Simulation summary

| crystal | space group | case | method | remark | result |
|---|---|---|---|---|---|
| F | R-3m | - | r²SCAN+D3(BJ) | - | lowest zone-centre optic mode frequency (negative when imaginary) 17.86 cm^-1 |
| TaNb2Mo2Rh | I4mm | at 12 GPa | optB88-vdW | - | D(E) averaged from about 0.4 eV below to about 0.4 eV above EF 0.675 states/eV per atom |
| ordered V3W0.5Mo0.5 | P4/mmm | - | optB88-vdW | - | calculated Eg 0.00 eV |
| Ir5Cr | P-62m | - | SevenNet-l3i5 (machine-learned potential) | - | B0 328 GPa |
| RbVF6 | R-3m | - | DFT-PBEsol | - | hole conductivity effective mass (directional harmonic mean) 4.479 m_e |
| CuPtY2 | Fm-3m | - | hybrid DFT (HSE06) | doubtful: it includes the strain energy of another functional's geometry | E_f -0.86 eV/atom |
| Al4Cu2PtIr | P3m1 | - | DFT (LDA) | - | D(E) averaged from about 0.2 eV below to about 0.2 eV above EF 0.290 states/eV per atom |
| Al2Ga2P3Sb | P3m1 | - | hybrid DFT (HSE06) | - | calculated min. direct gap 0.513 eV; hole conductivity effective mass (directional harmonic mean) 0.210 m_e; Voigt–Reuss–Hill shear modulus 46.19 GPa; VRH Young's modulus 115.7 GPa; elastic tensor component C11 145.9 GPa; elastic tensor component C12 49.19 GPa |
| FeSr2O2F2 | I4/mmm | -1.2% uniaxial strain along [110] | hybrid DFT (HSE06) | - | V/N 14.8 A^3/atom |
| Sc3CuP2Te2 | P-4m2 | - | MS2 | - | V/N 25.8 A^3/atom |
| Hf2Ti3Mn | R-3m | - | optPBE-vdW | - | E_f -0.05 eV/atom |
| ilmenite SnZnO3 | - | - | hybrid DFT (HSE06) | doubtful: it includes the strain energy of another functional's geometry | E_f -1.60 eV/atom |